{"compound": "Ti3Co3RuAl", "space_group": "C2221", "method": "DFT-PBEsol", "ΔE_mix vs. I4/mmm Ti3Ru4Al and I4/mmm Ti3Co4Al [meV/atom]": 8.843, "ν_VRH": 0.315, "longitudinal wave speed c_L in a polycrystal [km s⁻¹]": 6.318, "transverse sound velocity v_t of the polycrystalline aggregate [km s⁻¹]": 3.286, "θ_D from the mean sound velocity [K]": 467.9}